Simulation summary

At the r²SCAN on HSE06 geometries level, Si on Ge's site next to Y on Ge's site in alpha-quartz GeO2 in P3121 (charge 0, spin 1/2, about C1 symmetry, nucleus: Ge with 4 O at 1.70 to 1.77 Å, 4.04 Å from the atom with the most spin) (remark: a lower, rearranged state exists; the isotropic part lacks core polarization) shows an isotropic ⁷³Ge hyperfine coupling a of 2.80 MHz and an axial ⁷³Ge hyperfine coupling b (A∥ = a + 2b) of -0.10 MHz.
According to r²SCAN on HSE06 geometries, Mn on Si's site in zinc-blende SiGe in F-43m (an ordered alloy, charge -1, spin 2, about Cs symmetry, nucleus: Ge with 3 Si at 2.37 to 2.38 Å and 1 Mn at 2.46 Å, 2.46 Å from the atom with the most spin) (remark: may be spin-contaminated; the isotropic part lacks core polarization) has an isotropic ⁷³Ge hyperfine coupling a of 3.97 MHz and an axial ⁷³Ge hyperfine coupling b (A∥ = a + 2b) of -0.03 MHz.
At the r²SCAN on HSE06 geometries level, In on Ge's site next to N on Ge's site in diamond-cubic Ge in Fd-3m (at the measured lattice, charge -1, spin 1/2, about C3v symmetry, nucleus: Ge with 4 Ge at 2.45 to 2.46 Å, 8.27 Å from the atom with the most spin, mean of 6 alike) (remark: the cell is far too small for this state; sensitive to the k-mesh; the isotropic part lacks core polarization) shows an isotropic ⁷³Ge hyperfine coupling a of -14.2 MHz and an axial ⁷³Ge hyperfine coupling b (A∥ = a + 2b) of -0.32 MHz.